First-principles data

Task: estimate the ωB97M-V/SMD//B3LYP-D4 result for aqueous Ge-O scission with the HF/H₃O⁺ pair as the etchant (Ge(SiH₃)₃-OH cluster for SiGe) (associative reaction path, 1 M etchant as a preformed complex, 3 added explicit waters) (remark: this method missed its lab check; rough, as its top isn't a saddle).
Answer: Δ‡G at 25 °C (greatest increase from the reactants or any preceding local minimum) 27.6 kJ mol⁻¹ and log10(k_Eyring/s⁻¹) per bond at 25 °C with 1 mol/L pre-associated etchant 7.9

Task: estimate the DD-PBE0 on HSE06 geometries result for the complex formed by a substitutional Si dopant and a substitutional B dopant (SiC–BC) in diamond (C) (charge 0, spin 1/2, about C3v symmetry, nucleus: C with 4 C at 1.53 to 1.54 Å, 4.8 Å from the atom with the most spin, mean of 3 alike).
Answer: ¹³C isotropic hyperfine parameter a_iso 3.09 MHz, anisotropic ¹³C HFC A_aniso (A∥ = A_iso + 2A_aniso) 0.97 MHz and atomic spin population (Voronoi partitioning) 0.006 electrons

Q: What does harmonic transition-state theory on r²SCAN+rVV10//rev-vdW-DF2 give for the reaction chd* → cyclo[CH2CHCHCHCHCH]* + H* on Mo(110) precovered with 1.7 PhEt per nm² (1.75 nm² cell, PhEt: ethylbenzene, chd: 1,3-cyclohexadiene) (remark: the same calculation in rev-vdW-DF2 missed its lab check on clean surfaces' barriers; the layer rearranges into a higher form than its reference, and a lower one may exist; the search may have missed a lower arrangement of the layer; may be too fast, as any rise to the separated fragments isn't counted)?
A: The log10 of the rate constant of the forward reaction in s⁻¹ at 200 °C is 10.6, the log10 of the rate constant of the forward reaction in s⁻¹ at 300 °C is 11.1 and the log10 of the rate constant of the forward reaction in s⁻¹ at 400 °C is 11.5.

Task: estimate the ωB97M-V//ωB97X-D3(BJ) result for the gas-phase oxidative addition TaHCp2 + PH3 → TaH2(PH2)Cp2 (remark: this method missed its lab check on transition metals' reaction enthalpies; strong spin-orbit coupling is left out).
Answer: molar reaction enthalpy ΔrH at T = 298 K -133.2 kJ mol⁻¹, reaction free energy ΔG at 100 °C and 1 bar -66.8 kJ mol⁻¹, reaction free energy ΔG at 200 °C and 1 bar -49.0 kJ mol⁻¹, reaction free energy ΔG at 300 °C and 1 bar -31.3 kJ mol⁻¹ and reaction free energy ΔG at 400 °C and 1 bar -13.8 kJ mol⁻¹